Calculated properties

Crystal & Space group & Theory & Result \\
\hline
SmOF & #62 & r²SCAN & root-mean-square displacement of Sm along one axis at 298 K 0.070 Å; root-mean-square displacement of O along one axis at 298 K 0.080 Å; root-mean-square displacement of F along one axis at 298 K 0.114 Å \\
ordered Cs$_{0.5}$Rb$_{1.5}$MgPb & #6 & r²SCAN & root-mean-square displacement of Cs along one axis at 298 K 0.213 Å; root-mean-square displacement of Rb along one axis at 298 K 0.226 Å; root-mean-square displacement of Mg along one axis at 298 K 0.188 Å; root-mean-square displacement of Pb along one axis at 298 K 0.191 Å \\
Pr$_3$Si$_2$S$_8$I & #15 & r²SCAN & root-mean-square displacement of Pr along one axis at 298 K 0.097 Å; root-mean-square displacement of Si along one axis at 298 K 0.089 Å; root-mean-square displacement of S along one axis at 298 K 0.101 Å; root-mean-square displacement of I along one axis at 298 K 0.143 Å \\
CoP$_2$ & #14 & r²SCAN & root-mean-square displacement of Co along one axis at 298 K 0.050 Å; root-mean-square displacement of P along one axis at 298 K 0.058 Å \\
AlGaSrS$_4$ & #125 & r²SCAN & root-mean-square displacement of Sr along one axis at 298 K 0.115 Å; root-mean-square displacement of Ga along one axis at 298 K 0.099 Å; root-mean-square displacement of Al along one axis at 298 K 0.096 Å; root-mean-square displacement of S along one axis at 298 K 0.102 Å \\
Y$_5$Si$_4$ & #62 & r²SCAN & root-mean-square displacement of Y along one axis at 298 K 0.083 Å; root-mean-square displacement of Si along one axis at 298 K 0.086 Å \\
Ac$_3$CsF$_{10}$ & #225 & r²SCAN & root-mean-square displacement of Cs along one axis at 298 K 0.161 Å; root-mean-square displacement of Ac along one axis at 298 K 0.087 Å; root-mean-square displacement of F along one axis at 298 K 0.147 Å \\
PrOI & #129 & r²SCAN+rVV10 & root-mean-square displacement of Pr along one axis at 298 K 0.083 Å; root-mean-square displacement of O along one axis at 298 K 0.090 Å; root-mean-square displacement of I along one axis at 298 K 0.112 Å \\
CaFrBO$_3$ & #198 & r²SCAN & root-mean-square displacement of Fr along one axis at 298 K 0.137 Å; root-mean-square displacement of Ca along one axis at 298 K 0.100 Å; root-mean-square displacement of B along one axis at 298 K 0.105 Å; root-mean-square displacement of O along one axis at 298 K 0.126 Å \\
Heusler InAu$_2$Er & - & r²SCAN & root-mean-square displacement of Er along one axis at 298 K 0.104 Å; root-mean-square displacement of Au along one axis at 298 K 0.132 Å; root-mean-square displacement of In along one axis at 298 K 0.103 Å \\
Ba3Cu2Sc2O5S2 & I4/mmm & r²SCAN & root-mean-square displacement of Ba along one axis at 298 K 0.086 Å; root-mean-square displacement of Cu along one axis at 298 K 0.156 Å; root-mean-square displacement of Sc along one axis at 298 K 0.068 Å; root-mean-square displacement of O along one axis at 298 K 0.094 Å; root-mean-square displacement of S along one axis at 298 K 0.100 Å \\
SrIn2Se2S2 & Cccm & r²SCAN+rVV10 & root-mean-square displacement of Sr along one axis at 298 K 0.118 Å; root-mean-square displacement of In along one axis at 298 K 0.116 Å; root-mean-square displacement of Se along one axis at 298 K 0.114 Å; root-mean-square displacement of S along one axis at 298 K 0.112 Å \\
orthorhombic CdKF$_3$ & - & r²SCAN & root-mean-square displacement of K along one axis at 298 K 0.150 Å; root-mean-square displacement of Cd along one axis at 298 K 0.097 Å; root-mean-square displacement of F along one axis at 298 K 0.156 Å \\
SnAuYS$_3$ & #62 & r²SCAN & root-mean-square displacement of Y along one axis at 298 K 0.101 Å; root-mean-square displacement of Au along one axis at 298 K 0.126 Å; root-mean-square displacement of Sn along one axis at 298 K 0.119 Å; root-mean-square displacement of S along one axis at 298 K 0.105 Å \\
Ga$_2$S$_3$ & #44 & r²SCAN & root-mean-square displacement of Ga along one axis at 298 K 0.100 Å; root-mean-square displacement of S along one axis at 298 K 0.103 Å \\
Zr$_4$ON$_3$ & #65 & r²SCAN & root-mean-square displacement of Zr along one axis at 298 K 0.058 Å; root-mean-square displacement of O along one axis at 298 K 0.074 Å; root-mean-square displacement of N along one axis at 298 K 0.067 Å \\
RbEu(SO4)2 & C2/c & r²SCAN & root-mean-square displacement of Rb along one axis at 298 K 0.147 Å; root-mean-square displacement of Eu along one axis at 298 K 0.103 Å; root-mean-square displacement of S along one axis at 298 K 0.100 Å; root-mean-square displacement of O along one axis at 298 K 0.122 Å \\
ZnBaOTe & #186 & r²SCAN+rVV10 & root-mean-square displacement of Ba along one axis at 298 K 0.115 Å; root-mean-square displacement of Zn along one axis at 298 K 0.121 Å; root-mean-square displacement of O along one axis at 298 K 0.117 Å; root-mean-square displacement of Te along one axis at 298 K 0.111 Å \\
RuSrO$_4$ & #141 & r²SCAN & root-mean-square displacement of Sr along one axis at 298 K 0.109 Å; root-mean-square displacement of Ru along one axis at 298 K 0.106 Å; root-mean-square displacement of O along one axis at 298 K 0.143 Å \\
LuLaO$_3$ & #148 & r²SCAN & root-mean-square displacement of La along one axis at 298 K 0.082 Å; root-mean-square displacement of Lu along one axis at 298 K 0.070 Å; root-mean-square displacement of O along one axis at 298 K 0.092 Å \\
orthorhombic Ba$_2$SiO$_4$ & - & r²SCAN & root-mean-square displacement of Ba along one axis at 298 K 0.092 Å; root-mean-square displacement of Si along one axis at 298 K 0.073 Å; root-mean-square displacement of O along one axis at 298 K 0.114 Å \\
Y2Be2GeO7 & P-421m & r²SCAN & root-mean-square displacement of Y along one axis at 298 K 0.065 Å; root-mean-square displacement of Be along one axis at 298 K 0.070 Å; root-mean-square displacement of Ge along one axis at 298 K 0.057 Å; root-mean-square displacement of O along one axis at 298 K 0.075 Å \\
FeCrP & #62 & r²SCAN & root-mean-square displacement of Cr along one axis at 298 K 0.061 Å; root-mean-square displacement of Fe along one axis at 298 K 0.051 Å; root-mean-square displacement of P along one axis at 298 K 0.055 Å \\
ordered Mg$_{0.5}$Zn$_{0.5}$Ag & #225 & r²SCAN & root-mean-square displacement of Mg along one axis at 298 K 0.120 Å; root-mean-square displacement of Ag along one axis at 298 K 0.121 Å; root-mean-square displacement of Zn along one axis at 298 K 0.113 Å \\
TaGa$_3$Ca$_3$Si$_2$O$_{14}$ & #150 & r²SCAN & root-mean-square displacement of Ca along one axis at 298 K 0.127 Å; root-mean-square displacement of Ga along one axis at 298 K 0.080 Å; root-mean-square displacement of Ta along one axis at 298 K 0.071 Å; root-mean-square displacement of Si along one axis at 298 K 0.080 Å; root-mean-square displacement of O along one axis at 298 K 0.105 Å \\
YPdAs & Pnma & r²SCAN & root-mean-square displacement of Y along one axis at 298 K 0.074 Å; root-mean-square displacement of Pd along one axis at 298 K 0.103 Å; root-mean-square displacement of As along one axis at 298 K 0.076 Å \\
Hg$_2$Ca & #191 & r²SCAN & root-mean-square displacement of Ca along one axis at 298 K 0.134 Å; root-mean-square displacement of Hg along one axis at 298 K 0.145 Å \\
CaV$_2$P$_3$O$_{12}$ & #5 & r²SCAN+U & root-mean-square displacement of Ca along one axis at 298 K 0.104 Å; root-mean-square displacement of V along one axis at 298 K 0.068 Å; root-mean-square displacement of P along one axis at 298 K 0.065 Å; root-mean-square displacement of O along one axis at 298 K 0.102 Å \\
In$_2$BaTe$_4$ & #66 & r²SCAN+rVV10 & root-mean-square displacement of Ba along one axis at 298 K 0.134 Å; root-mean-square displacement of In along one axis at 298 K 0.132 Å; root-mean-square displacement of Te along one axis at 298 K 0.129 Å \\
monoclinic NbAlO$_4$ & - & r²SCAN & root-mean-square displacement of Al along one axis at 298 K 0.067 Å; root-mean-square displacement of Nb along one axis at 298 K 0.057 Å; root-mean-square displacement of O along one axis at 298 K 0.079 Å \\
CuBaS$_3$ & #4 & r²SCAN+rVV10 & root-mean-square displacement of Ba along one axis at 298 K 0.122 Å; root-mean-square displacement of Cu along one axis at 298 K 0.125 Å; root-mean-square displacement of S along one axis at 298 K 0.122 Å \\
NASICON Zr$_2$Na$_4$Si$_3$O$_{12}$ & - & r²SCAN & root-mean-square displacement of Na along one axis at 298 K 0.163 Å; root-mean-square displacement of Zr along one axis at 298 K 0.064 Å; root-mean-square displacement of Si along one axis at 298 K 0.075 Å; root-mean-square displacement of O along one axis at 298 K 0.120 Å \\